DFT results

| formula | symmetry | case | method | remark | result | lab value |
|---|---|---|---|---|---|---|
| Al1 In1 S3 Se3 Zn3 | P1 | - | r2SCAN | - | mean electronic relative permittivity 5.670; long-wavelength refractive index (mean over directions) 2.381 | - |
| KTlO2 | R-3m | - | PBEsol+D4 | doubtful | mean electronic relative permittivity 4.989; long-wavelength refractive index (mean over directions) 2.234 | - |
| Ag2 Ba1 S2 Se1 Si1 Te1 | Cm | - | r2SCAN | - | mean electronic relative permittivity 6.485; long-wavelength refractive index (mean over directions) 2.547 | - |
| Au1 Cl1 Cs3 I2 K1 | Pm | - | AK13 | - | mean electronic relative permittivity 2.493; long-wavelength refractive index (mean over directions) 1.579 | - |
| B2 Ba1 Bi2 O7 | R32 | - | r2SCAN | - | mean electronic relative permittivity 4.036; long-wavelength refractive index (mean over directions) 2.009; birefringence (extraordinary less ordinary index) -0.258 | - |
| Mg2 O6 Sb1 Y1 | R3 | - | SG4 | - | mean electronic relative permittivity 3.793; long-wavelength refractive index (mean over directions) 1.948; birefringence (extraordinary less ordinary index) -0.026 | - |
| Cs6OTe2 | P-3m1 | - | PBEsol | - | mean electronic relative permittivity 4.652; long-wavelength refractive index (mean over directions) 2.157; birefringence (extraordinary less ordinary index) 0.009 | - |
| Lu2ScF9 (lutetium scandium fluoride) | R-3 | - | r2SCAN | - | mean electronic relative permittivity 2.433; long-wavelength refractive index (mean over directions) 1.560; birefringence (extraordinary less ordinary index) 0.006 | - |
| Br1 Cl4 In3 Na2 | C2/m | - | r2SCAN | - | mean electronic relative permittivity 4.275; long-wavelength refractive index (mean over directions) 2.068 | - |
| AgNO3 | R-3c | +3% shear strain between [0001] and [11-20] | r2SCAN+D4 | - | mean electronic relative permittivity 3.477; long-wavelength refractive index (mean over directions) 1.865 | unstrained AgNO3 (Pbca): refractive index 1.744 (293 K) |
| chalcopyrite LiInSe2 | I-42d | - | SOGGA | - | mean electronic relative permittivity 6.016; long-wavelength refractive index (mean over directions) 2.453; birefringence (extraordinary less ordinary index) 0.088 | LiInSe2 (Pna21): refractive index 2.6035 (single crystal, at 500 nm, greatest principal value, as-grown crystal, n_Z) |
| Na2PtSe2 (sodium platinum selenide) | Cmc21 | - | GAM | - | mean electronic relative permittivity 7.155; long-wavelength refractive index (mean over directions) 2.675 | - |
| K1 Na1 O4 Sb2 | C2 | - | PBEsol+D3(BJ) | - | mean electronic relative permittivity 3.802; long-wavelength refractive index (mean over directions) 1.950 | - |
| KYSe2 (potassium yttrium selenide) | C2/m | - | PBEsol | doubtful: it relaxed to a cell whose proportions differ from the given one's by over 8% | mean electronic relative permittivity 5.591; long-wavelength refractive index (mean over directions) 2.365 | - |
| Ba4Sn3GeO12 | P1 | - | r2SCAN | - | mean electronic relative permittivity 3.335; long-wavelength refractive index (mean over directions) 1.826 | - |
| S2 Se1 Sn1 Zn2 | P3m1 | - | PBEsol | doubtful | mean electronic relative permittivity 8.673; long-wavelength refractive index (mean over directions) 2.945 | - |